Al4Ni13Sb2Si2O28 (space group C2/m) by r²SCAN+U => E_VBM − E_VBM(opposite spin) 0.13 eV, width of the fully spin-polarized energy window above the CBM 0.15 eV